compound; case; method; remark; result
Si on Hf's site in a stack of amorphous HfO2 between TiN(001) electrodes with 5.2 more O per nm²; 3.1 Å from the electrode's outer plane at interface 1, in the amorphous HfO2, at a site bonded to 1 N + 7 O, 8.6×10¹³ per cm²; HSE06; "one site in one model; the defect moves or rebonds away from this site; a hybrid's energy for a metal is a doubtful reference; not checked against measurements"; formation energy at the electrode Fermi level, referenced to Si and hcp Hf 3.11 eV
H_i in a supercell of a-Ta₂O₅ between TiN(001) electrode slabs with an added 5.2 O per nm²; d = 2.4 Å from the electrode's outermost plane, interface 1, 8.6×10¹³ cm^-2; r2SCAN; "one site in one model; not checked against measurements"; formation energy with EF at the electrode Fermi level, relative to H₂ molecules -0.31 eV
V_O in TiN(001)/m-ZrO₂(010)/TiN(001) with 5.5 additional O/nm²; N = 9.2×10¹³ cm⁻², m-ZrO₂ site coordinated to 3 Zr, 9.4 Å from the electrode's outermost plane at interface 2; HSE06; "one site in one model; a lone defect's would differ; not checked against measurements"; "formation energy with EF at the electrode Fermi level, relative to O₂ molecules 5.85 eV; electrode scavenging energy for this O, substituting an interior N that is pushed to or towards the interface, negative if favorable 4.93 eV; reaction energy for O scavenging from this site by an existing N vacancy in the electrode (negative = exothermic) 1.40 eV; ΔE for O transfer from this site to the nearest interface (negative = exothermic) 4.25 eV"
one N atom replacing O in a Mo(110)/m-HfO₂(010)/Mo(110) heterostructure enriched in O by 5.6 atoms/nm²; N = 9.4×10¹³ cm⁻², m-HfO₂ site coordinated to 3 Hf, 7.3 Å from the electrode's outermost plane at interface 1; HSE06; "one site in one model; not checked against measurements"; formation energy at the Fermi energy of the electrode, using N₂ and O₂ molecules as chemical potential references 3.78 eV
O interstitial in a W(110)/monoclinic HfO₂(010)/W(110) stack; 2.5 angstrom beneath interface no. 1 within the electrode, 9.4×10¹³ per square centimetre; PBEsol; "one site in one model; not checked against measurements"; formation energy with EF at the electrode Fermi level, relative to O₂ molecules 0.06 eV
hydrogen interstitial in an amorphous Al₂O₃ capacitor stack with Ru(0001) electrodes; d = 1.1 Å from the electrode's outermost plane, interface 1, 10.5×10¹³ cm^-2; PBEsol; "one site in one model; not checked against measurements"; formation energy with EF at the electrode Fermi level, relative to H₂ molecules -0.81 eV
an N vacancy in a stack of orthorhombic Hf0.5Zr0.5O2 between TiN(111) electrodes with 5.6 more O per nm²; 3.5 Å inside the electrode from interface 1, at a site bonded to 6 Ti, 6.3×10¹³ per cm²; r2SCAN; "one site in one model; not checked against measurements"; formation energy with EF at the electrode Fermi level, relative to N₂ molecules 3.05 eV
interstitial H in a stack of amorphous HfO2 between Ti3AlC(001) electrodes; 9.2 Å from the electrode's outer plane at interface 1, in the amorphous HfO2, 7.2×10¹³ per cm²; HSE06; "one site in one model; includes a wider rearrangement of the stack; run without spin; only one void was searched; not checked against measurements"; formation energy with EF at the electrode Fermi level, relative to H₂ molecules -0.20 eV
an O vacancy in a stack of amorphous Al2O3 between TaN(001) electrodes with 4.8 more O per nm²; 2.0 Å from the electrode's outer plane at interface 2, at a site bonded to 1 Al + 1 Ta, 8.0×10¹³ per cm²; HSE06; "one site in one model; only metastable here; includes a wider rearrangement of the stack; not checked against measurements"; "formation energy with EF at the electrode Fermi level, relative to O₂ molecules 5.88 eV; O scavenging energy, site to electrode interstitial (negative if favorable) 5.40 eV; ΔE for O transfer from this site to the nearest interface (negative = exothermic) 3.07 eV"
Al_Si in the Mo(110)/a-SiO₂/Mo(110) stack with 1.8 excess O per nm²; in a-SiO₂, 3.2 Å from the outermost atomic plane of the electrode at interface 1, coordinated by 4 O, 8.9×10¹³ cm⁻²; HSE06; "one site in one model; includes a wider rearrangement of the stack; a hybrid's energy for a metal is a doubtful reference; not checked against measurements"; formation energy at the electrode's Fermi level (against fcc Al and Si) -1.21 eV
an O vacancy in a stack of monoclinic HfO2(001) between TaN(001) electrodes; 1.9 Å from the electrode's outer plane at interface 2, at a site bonded to 2 Hf + 1 Ta, 7.5×10¹³ per cm²; LAK; "one site in one model; includes another atom's leaving its site; not checked against measurements"; "formation energy with EF at the electrode Fermi level, relative to O₂ molecules 3.96 eV; O scavenging energy, site to electrode interstitial (negative if favorable) 1.83 eV; reaction energy for O scavenging from this site by an existing N vacancy in the electrode (negative = exothermic) 1.77 eV; ΔE for O transfer from this site to the nearest interface (negative = exothermic) -1.86 eV"
O_i in a TiN(001)/a-SiO₂/TiN(001) stack with 1.7 extra O atoms/nm²; 2.2 angstrom beneath interface no. 1 within the electrode, 8.6×10¹³ per square centimetre; r2SCAN; "one site in one model; the defect moves or rebonds away from this site; not checked against measurements"; formation energy with EF at the electrode Fermi level, relative to O₂ molecules -1.89 eV